{"formula": "Ba₃ZrTi₂O₉", "sg": "No. 65", "xc": "rigid-ion Morse (force field)", "cell volume per atom [Å³/atom]": 13.5}